DFT results

r2SCAN+SOC run on La8Ga2Si in P-1 finished: density of states within about 0.4 eV of the Fermi level = 0.991 states/eV per atom